r2SCAN on HSE06 geometries predicts that a Fe_Zr center in monoclinic zirconium dioxide in P2₁/c, monoclinic (charge -2, spin 2, about C1 symmetry, nucleus: Zr with 7 O at 1.96 to 2.34 Å, 3.87 Å from the atom with the most spin) (remark: hardly checked against measurements for such a metal; the isotropic part is numerically unsure by about 3 MHz; the isotropic part lacks core polarization; in a test radical the isotropic part was over 25% off the all-electron value) has an a_iso(⁹¹Zr) of -1.81 MHz.

HSE06 gives Hf on Al's site next to a vacancy of Al in α-Al2O3 in R-3c (charge 0, spin 1, about C1 symmetry, nucleus: O with 3 Al at 1.87 to 1.93 Å, 3.26 Å from the atom with the most spin) a p contribution to the site's PAW-sphere spin magnetisation of 0.646 electrons.

PBE0-D3(BJ) predicts that the gas-phase reaction Ti(vinyl)(OMe)3 → Ti(OMe)3 + vinyl (remark: not checked against measurements) has an entropy of reaction at 298 K and 1 bar of 183 J/(mol K).

r2SCAN+rVV10 on r2SCAN geometries gives interstitial Mo in amorphous MgAl₂O₄ (mean over cells' lowest sites) (remark: not checked against measurements; a learned potential made the glass) a trap level E_t − E_v (+4/+3) of 1.52 eV, a trap level E_t − E_v (+3/+2) of 2.43 eV, a trap level E_t − E_v (+2/+1) of 2.76 eV and a trap level E_t − E_v (+1/0) of 3.56 eV.

r2SCAN gives a Zn atom (bonded to 4 O; to 5 O without the defect; 3.70 Å from the defect) at an O vacancy with one H 3.3 Å away (charge -1; as H on metal; the missing O was bonded to 3 In and 1 Zn; the metals nearest to the vacant site are In at 1.7 Å, In at 2.1 Å, In at 2.5 Å, In at 2.7 Å and Zn at 3.7 Å) in amorphous InGaZnO_x (In/Ga/Zn molar ratio 3/1/2) (remark: such values missed their lab check; a learned potential made the glass; it may ionize in a larger cell; metals trap two of the electrons, and in HSE06 such forms are almost never as stable as charge +1) a QCC C_Q for Zn-67 of -16.1 MHz and an electric field gradient asymmetry parameter of 0.86.

r2SCAN+rVV10 gives the band of the W-F stretch of F bonded to Ru and W (the higher in wavenumber of 2 such; one mode per cell) at the reacting site after the step WF6 → WF5* + F* on clean Ru(0001) surface (1.0 nm² cell) (remark: such values missed their lab check in r2SCAN+rVV10; the product may have lower forms) a harmonic normal-mode frequency of 437 cm-1.

rev-vdW-DF2 gives the reaction of adsorbed WF₆ with adsorbed AlH₂ to form adsorbed WF₅ and AlH₂F on W(110) (remark: this method puts whole depositions too far uphill; an adsorbed state has a lower form, perhaps behind a barrier) a reaction energy E_rxn, non-interacting separate adsorbates of -2.98 eV.

one-shot HSE06 on r2SCAN+rVV10 orbitals and geometries predicts that a free-standing (011) film of 5 cation layers cut from polar orthorhombic (Pmn21) HfO2 (indexed on a 3.4 × 5.1 × 3.8 Å cell, with 2 × (O replaced by 2 F) on each face per 43 Å² cell, faces named by its polarization as cut) (remark: not checked against measurements; the film left that phase as it relaxed, and what it became depends on the search) has an excess energy normalised to surface area, averaged over both sides, taking the crystal and free HF and H₂O at 0 K as zero of -0.456 J m-2 and an excess energy over the bulk monoclinic (P21/c) polymorph and free HF and H₂O molecules at 0 K of 12.7 meV per cation.

r2SCAN+rVV10 gives one Ne atom in LaAlO₃ (amorphous) (at one cell's lowest site, centred 2.43 Å from the nearest atom of the undisturbed glass, closest contact Ne to O 2.57 Å, at rest) (remark: a learned potential made the glass) a QTAIM charge of Ne of -0.05 e, a greatest distance moved by any atom of the glass of 0.21 angstrom and a deformation energy of the glass of 0.07 eV.

HSE06 ΔSCF on r2SCAN+rVV10 geometries predicts that an Al atom (in C2H6Al; bonded to 2 C, and to 2 O of the surface) of the adsorbed product of the step AlMe3 → AlMe2* + Me* on clean rutile TiO₂(110) (coverage 0.87 per nm²) (remark: not checked against measurements; the product may have lower forms) has an Al 2p3/2 XPS binding energy relative to that of Al with 3 C neighbours in trimethylaluminium vapour of -0.82 eV.

r2SCAN+rVV10 gives the reaction Si-C + CH3OH → Si-OCH3 + H-C of one molecule with one Si-C bond in organosilicate glass (SiCOH) with CH2 as a quarter of its bridges (modelled as Si32C16O48H32) (at one 1.86 Å bond picked for a low transition state, with the attacked Si bonded to 3 O and 1 C, and the leaving C to 2 H and 2 Si at angles of 108°, 111° and 114° to the bond) (remark: this method missed its lab check on reaction energies; the glass is a bond-switching model) a Gibbs free energy of reaction at 25 °C with each gas at 1 bar of -0.28 eV, a Gibbs free energy of reaction at 400 °C with each gas at 1 bar of 0.35 eV and a Gibbs free energy of reaction at 900 °C with each gas at 1 bar of 1.14 eV.

RPBE//r2SCAN+rVV10 gives ZrN(100) slab, initially bare, with Cl surface coverage of 14.3 atoms per square nanometre (0.84 nm² cell) (remark: a rebuilt layer, which a real surface needn't reach; its electronic state is in doubt; the slab may be too thin; this coverage is unstable against its neighbours, or a lower structure was missed) a work function (WF) of 4.99 eV and a Δφ vs. the unmodified surface of 2.86 eV.